monoclinic Pb₂CoWO₆ [C2/m, #12] by r2SCAN+U → smaller of the donor d-orbital contribution to the VBM and the acceptor d-orbital contribution to the CBM 52 %
double perovskite Sr₂MnMoO₆ [P2₁/c, #14] by r2SCAN+U → smaller of the donor d-orbital contribution to the VBM and the acceptor d-orbital contribution to the CBM 53 %